crystal  space group  case  functional  V(host + one Ag atom) − V(host) [Å3]  change in total magnetic moment of the cell on adding one Ag atom [Bohr magnetons]
Mg<sub>10</sub>Cd<sub>4</sub>SnTe<sub>16</sub>  #44  interstitial Ag  r2SCAN+rVV10  33.0  0.66
Mg25SnSe27  Cm  interstitial Ag  r2SCAN+rVV10  22.4  0.91
ordered In<sub>2</sub>Se<sub>1.5</sub>S<sub>1.5</sub>  #109  interstitial Ag  r2SCAN+rVV10  16.8  0.00
PbGaF<sub>7</sub>  #4  interstitial Ag  r2SCAN  23.2  0.00